Calculated properties

Compound & Symmetry & System & Theory & Remark & Result \\
\hline
W substituting for Al at the coincidence interface of RuAl(110) with Ta-terminated WC-type TaN(0001) & - & substituting on the most open Al site, one solute atom per 1.51 nm², matched at 6:10 surface cells, rotated by 24.7°, TaN strained by 1.6% and -0.5% & r²SCAN & not checked against measurements; an idealized interface, with no sites tried inside the TaN & ΔE$_{seg}$ from a substitutional site in bulk RuAl (negative = attractive) 0.67 eV \\
a-GaZnO (Ga:Zn = 1:2) & - & Zn atom (neighbours O at 1.95, 1.98 and 2.03 Å; H at 1.63 Å; nearest metal Zn at 3.07 Å; 1.63 Å from the defect) at an O vacancy holding one H (charge -1; as H on metal; the missing O was bonded to 1 Ga and 3 Zn; nearest metals Zn at 1.8 Å, Zn at 1.9 Å, Ga at 2.3 Å, Zn at 2.4 Å and Zn at 3.3 Å) & r²SCAN & not checked against measurements; a learned potential made the glass; metals trap two of the electrons, and in HSE06 such forms are almost never as stable as charge +1; includes a lasting rearrangement of the glass; without the cell's charged background, about 0.2 eV higher per unit of positive charge; with the core hole its sign may differ & Zn 1s binding energy shift in the initial-state approximation, relative to the Zn mean in the pristine film 0.29 eV; defect-induced initial-state shift in the Zn 1s binding energy of the same atom 0.32 eV \\
gallium arsenide GaAs & - & vacancy-mediated Hf diffusion on the Ga sublattice, path: the lowest for long-range travel, charge -2 & HSE & a rival form or path lies close; the same calculation in r2SCAN missed its lab check & minimum eigenvalue of ΔP$_{ij}$ = P$_{ij}$(saddle) − ⟨P$_{ij}$(ground state)⟩, averaged over orientations, P being the elastic dipole tensor (positive for expansion) -3.5 eV; ΔP$_{2}$ (ΔP$_{1}$ ≤ ΔP$_{2}$ ≤ ΔP$_{3}$), principal values of the saddle-point elastic dipole minus the orientation-averaged ground-state dipole, positive = expansive 0.9 eV; ΔP$_{max}$, largest principal elastic dipole of the transition state after subtracting the orientation-averaged ground-state dipole (positive for dilatation of the crystal) 4.7 eV \\
aqueous oxidation of the Si-P bond of Si(OH)3-PH2 (a cluster model of phosphorus-doped silicon) by H2O2 & - & 3 further explicit waters, etchant at 1 mol/L, multistep oxidation & DLPNO-CCSD(T)/CBS//B3LYP-D4 plus ωB97M-V/SMD solvation & this method missed its lab check; in ωB97M-V/SMD it lies below a neighboring minimum, so is no barrier from that side & Gibbs free energy of the first transition state (Si-O bond formation and H transfer) relative to the separated reactants at 25 °C 79.9 kJ/mol \\
the reaction H2O2* → OOH* + H* on Rh(111) precovered with 9.9 CO per nm² & - & 1.01 nm² cell & rev-vdW-DF2 & not checked against measurements; an adsorbed state may be short-lived & ΔE$_{rxn}$ (species adsorbed separately) 0.45 eV \\
wurtzite GaN & P63mc & S on N's site next to a vacancy of Ga, net spin 3 μB at charge +1 and 2 μB at charge 0, in a metastable form at charge 0 & HSE & the spin is unsure; such values missed their lab check & reorganization energy in charge state +1, from the optimized geometry of charge state 0 0.60 eV; Huang–Rhys factor S for relaxation in charge state +1 from the geometry of charge state 0 15; accepting-mode phonon energy ħΩ for charge state +1, along the +1/0 configuration coordinate 35 meV; reorganization energy in charge state 0, from the optimized geometry of charge state +1 0.57 eV; Huang–Rhys factor S for relaxation in charge state 0 from the geometry of charge state +1 13; accepting-mode phonon energy ħΩ for charge state 0, along the +1/0 configuration coordinate 37 meV \\
zinc-blende GaSb & F-43m & vacancy of Sb next to interstitial H, in its lowest form at each charge & HSE & not checked against measurements & (2+/0) charge transition level above the VBM 0.25 eV; d(E$_{T}$ − E$_{V}$)/dp, +2/0 level -109 meV/GPa; pressure coefficient of the (+2/0) transition level relative to the conduction band, as depth below the CBM 262 meV/GPa \\
monoclinic HfO$_{2}$ & P2$_{1}$/c & N–Ti defect pair (N$_{O}$–Ti$_{Hf}$), charge +2, spin 1/2, on the O site with 3 Hf at a mean 2.08 Å, about C1 symmetry, nucleus: Ti with 6 O at 1.92 to 2.26 Å and 1 N at 2.01 Å, part of the defect, 2.01 Å from the atom with the most spin & DD-PBE0 on HSE06 geometries & transition-metal guests' couplings missed their lab check; much of the isotropic part may be the PAW potential's error; the orbital term is left out, and may be large & isotropic HFCC of titanium-47 1.17 MHz \\
cyclo[C(CHCH$_{3}$)CHCHCHCH]* → cyclo[C(CHCH$_{2}$)CHCHCHCH]* + H* on the Al-terminated (100) surface of NiAl & - & - & harmonic transition-state theory on RPBE//rev-vdW-DF2 & the barrier may be too low, as DFT didn't follow the whole path & base-10 logarithm of the forward reaction rate constant in s⁻¹ at 200 °C 3.8; base-10 logarithm of the forward reaction rate constant in s⁻¹ at 300 °C 5.3; base-10 logarithm of the forward reaction rate constant in s⁻¹ at 400 °C 6.3; log10 of the reverse reaction rate per site in s⁻¹ at unit coverages and 300 °C 2.4; log10 of the reactive sticking probability at 300 °C 0.0 \\
5-atom antimony cluster adsorbed on the α-cristobalite SiO$_{2}$(101) surface bearing 2.4 trimethylsiloxy and 2.4 OH groups per nm² & - & lowest form found, unreacted with the surface & r²SCAN+rVV10 & this method missed its lab check; an atom lies within the surface; includes the cost of raising sunken adatoms to the surface & binding energy per atom relative to isolated adatoms (positive = bound) 2.00 eV \\
Ruddlesden-Popper Ca5Ti4O13 & - & stress-free, space group Cmc21, the ideal Ruddlesden-Popper cell's axes a ≤ b, single domain at 0 K and fixed strain & r²SCAN+rVV10 with PBEsol's Born charges and ε∞ & this method missed its lab check; functionals disagree over twofold along one direction; the cell is polar, so this may be a frozen ferroelectric's response & ε$_{s}$ along a 238; b-axis static dielectric constant 238; static relative permittivity along the c axis 41.8 \\
intermetallic PtAl$_{2}$ & Fm$\bar{3}$m & Sb dissolved, rich limits set by the pure elements or spontaneous vacancies, ignoring other compounds & r²SCAN & this method missed its lab check & equilibrium activation energy Q for diffusion via Al vacancies in the Pt-rich limit, measured from its lowest-energy site 2.08 eV; Q (V_Al mechanism, equilibrium, Al-rich, from the most stable site) 4.94 eV \\
amorphous In-Ga oxide (In:Ga = 3:1) & - & O atom (bonded to 4 In; 3.65 Å from the defect) at an O vacancy (charge +2; the missing O was bonded to 4 In; nearest metals In at 2.1 Å, In at 2.2 Å, In at 2.4 Å, In at 2.6 Å and In at 3.5 Å) & r²SCAN & not checked against measurements; a learned potential made the glass; the structure isn't a minimum in HSE06; without the cell's charged background, about 0.2 eV higher per unit of positive charge; with the core hole its sign may differ & O 1s binding energy shift in the initial-state approximation, relative to the O mean in the pristine film 0.37 eV; defect-induced initial-state shift in the O 1s binding energy of the same atom -0.08 eV \\
a-InGaO (In:Ga = 2:1) & - & In atom (bonded to 5 O; 3.86 Å from the defect) at an O vacancy (charge 0; the missing O was bonded to 4 In; nearest metals In at 1.8 Å, In at 2.1 Å, In at 2.3 Å, In at 2.7 Å and Ga at 3.7 Å) & r²SCAN & such values missed their lab check, which had only other elements; a learned potential made the glass & ¹¹⁵In quadrupolar coupling constant C_Q 353 MHz; EFG asymmetry parameter η 0.26 \\
hexagonal La$_{2}$O$_{3}$ & P$\bar{3}$m1 & N–H defect pair (N$_{O}$–H$_{i}$), charge +1, spin 1/2, on the O site with 6 La at a mean 2.73 Å, about C1 symmetry, nucleus: La with 6 O at 2.28 to 2.69 Å, 1 H at 2.52 Å and 1 N at 2.91 Å, 2.91 Å from the atom with the most spin & HSE & this charge is never the stable one; the isotropic part lacks core polarization & smallest-magnitude principal value of the ¹³⁹La hyperfine tensor -8.25 MHz; intermediate-magnitude principal value of the ¹³⁹La hyperfine tensor -8.76 MHz; largest-magnitude principal value of the ¹³⁹La hyperfine tensor 25.1 MHz \\
the reaction Ru(Me-amd)2(CO)2* → Ru(CH3NC(CH3)NCH2)(Me-amd)(CO)2* + H* on Ru(0001) precovered with 10.1 H per nm² & - & 1.59 nm² cell, Me-amd: N,N'-dimethylacetamidinate & rev-vdW-DF2 & this method missed its lab check on clean surfaces' barriers; a stray imaginary mode, so a lower structure may lie near; the search may have missed a lower arrangement of the layer & energy barrier for the surface reaction from the adsorbed initial state 0.61 eV; apparent activation barrier, referenced to the gas-phase reactant -3.03 eV \\
α-Al2O3 & R-3c & Os on Al's site, charge +3, spin 1, about C1 symmetry, nucleus: O with 1 Os at 1.84 Å and 3 Al at 1.94 to 2.19 Å, 1.84 Å from the atom with the most spin & DD-PBE0 on HSE06 geometries & - & ¹⁷O hyperfine coupling (A$_{xx}$ + A$_{yy}$ + A$_{zz}$)/3 -4.46 MHz; axial component of the ¹⁷O hyperfine tensor, (A∥ − A$_{iso}$)/2 -10.8 MHz; ¹⁷O quadrupole coupling constant 3.66 MHz; integrated spin magnetization in the atom's Voronoi volume 0.116 electrons \\
In-Ga-Zn oxide (amorphous, 1:4:1 metal atomic ratio) & - & O atom (bonded to 2 Ga and 1 Zn; 3.99 Å from the defect) at an O vacancy holding one H (charge +1; as H on metal; the missing O was bonded to 3 Ga; nearest metals Ga at 1.8 Å, Ga at 2.0 Å, Ga at 2.5 Å, Ga at 3.4 Å and In at 3.6 Å) & LAK on r²SCAN geometries & such values missed their lab check; a learned potential made the glass & C_Q(¹⁷O) 5.33 MHz \\
abstraction SiH(CH$_{3}$)$_{3}$(g) + Br(g) → Si(CH$_{3}$)$_{3}$(g) + HBr(g) & - & - & CCSD(T)//ωB97X-D3(BJ) & - & enthalpy of reaction at 298 K 30.1 kJ/mol \\
gas-phase dissociation BMe2(CH2SiMe3)⁺ → BMe2 + CH2SiMe3⁺ (rearranged) & - & - & ωB97M-V//ωB97X-D3(BJ) & not checked against measurements & dissociation energy D_0 1.95 eV \\
am-Ga$_{2}$O$_{3}$ & - & Ga atom (bonded to 4 O; 3.05 Å from the defect) at interstitial H (charge -1; as H on metal; nearest metals Ga at 1.6 Å, Ga at 2.3 Å, Ga at 3.0 Å, Ga at 3.1 Å and Ga at 3.2 Å) & LAK on r²SCAN geometries & such values missed their lab check; a learned potential made the glass; usually not the lowest form at this charge & ⁷¹Ga quadrupolar coupling constant C_Q 21.0 MHz \\
the reaction Zr(CH3)F3* → ZrF3* + CH3* on Al-terminated D023-ZrAl3(110) & - & - & harmonic transition-state theory on RPBE//rev-vdW-DF2 & - & base-10 logarithm of the forward reaction rate constant in s⁻¹ at 200 °C 6.8; base-10 logarithm of the forward reaction rate constant in s⁻¹ at 300 °C 8.0; base-10 logarithm of the forward reaction rate constant in s⁻¹ at 400 °C 8.9; log10 of the reverse reaction rate per site in s⁻¹ at unit coverages and 300 °C 8.9 \\
GeSe in non-crystalline form & - & reaction Ge-Se + NH3 → Ge-NH2 + H-Se of one molecule with one Ge-Se bond, at one 2.4 Å bond picked as typical, with the attacked Ge bonded to 2 Se and 2 Ge, and the leaving Se to 2 Ge at an angle of 96° to the bond & PBE0-D3(BJ) on r²SCAN+rVV10 geometries & barely checked against measurements; a learned potential made the glass; other bonds change too; probably about 0.2 eV too low, to judge by coupled cluster on molecules; the highest of 2 saddles; includes the molecule's move from another atom, where it may react more easily; the attacked bond doesn't fully break & barrier to reaction from the molecule's energetically most favourable state beside the bond 2.03 eV \\
rock-salt MgO with 2 Al for Mg and 1 Mg vacancy in 16 formula units & - & lowest arrangement found, stress-free, space group I4/mmm, pseudocubic axes a ≤ b ≤ c & PBEsol on r²SCAN+rVV10 geometries & this method missed its lab check & ion-clamped dielectric constant in the a direction 3.14; high-frequency dielectric constant along b 3.12; optical permittivity ε$_{∞}$ along c 3.12 \\